{"compound": "Ta2FeRu3Al2", "space_group": "No. 115", "method": "r2SCAN", "V/N [Å³/atom]": 14.1}
{"compound": "TlTi5O4Te2", "space_group": "P4/mmm", "method": "r2SCAN", "V/N [Å³/atom]": 17.1}
{"compound": "Co4NiGe", "space_group": "No. 12", "method": "r2SCAN", "V/N [Å³/atom]": 11.4}
{"compound": "Nb4CS4", "space_group": "I4/mcm", "system": "no spin", "method": "r2SCAN", "V/N [Å³/atom]": 26.4}